orthorhombic oxygen difluoride (space group Pnma), at 4 GPa by r2SCAN+D3(BJ) (remark: doubtful) => hole conductivity effective mass (directional harmonic mean) 3.663 m_0
cubic zirconium indium nitride (Zr3InN) (space group Pm-3m) by AM05 => cell volume per atom 18.0 Å³ per atom
monoclinic calcium hafnium bismuth oxide (Ca2HfBiO6) (space group C2/m) by r2SCAN => E_f -2.79 eV atom⁻¹
orthorhombic strontium copper indium sulfide (SrCuInS3) (space group Cmcm), uniaxial strain ε = -1.5% along [001] by MACE-MPA-0+D3(BJ) (machine-learned potential) => strain energy per atom 1.107 meV/atom, uniaxial stress σ (positive in tension) -1.184 GPa
trigonal tungsten molybdenum vanadium telluride (W2MoVTe8) (space group P3m1) by MS0 => maximum site-projected spin moment 1.150 μB
monoclinic Ca1 In2 O6 Si1 (space group Cc), -3.6% (001) biaxial strain by PBEsol (remark: doubtful) => hole conductivity effective mass (directional harmonic mean) 1.729 m_0
NbRu5NiAl5 (space group I-4m2) by SevenNet-l3i5 (machine-learned potential) => elastic stiffness c44 67.20 GPa, ν_H 0.356, longitudinal wave velocity of the polycrystalline aggregate 6.147 km s⁻¹, polycrystalline transverse sound velocity 2.904 km s⁻¹, Debye temperature Θ_D from the average sound velocity 404.6 K
PbSn2Mg2Te5 (space group I4mm), +2% uniaxial strain along [110] by HSE06 => cell volume per atom 30.9 Å³ per atom
CoNi5 (space group P-62m), +1% biaxial strain in the (0001) plane by CHGNet 0.3.0 (machine-learned potential) => cell volume per atom 10.9 Å³ per atom
triclinic Al1 As2 B1 Ga1 P1 (space group P1), P1 atomic arrangement with 56% mixed pairs by PBEsol (remark: doubtful: it relaxed to a cell whose proportions differ from the given one's by over 8%) => E_f -0.14 eV atom⁻¹
Fe3Co2Al3 (space group R3m) by PBEsol+DMFT => largest paramagnetic-state d-shell local moment at long times 2.276 μB, maximum instantaneous local moment of a d shell 2.579 μB
orthorhombic lead tin telluride (PbSn2Te3) (space group Immm) by r2SCAN+rVV10 => calculated direct band gap 0.288 eV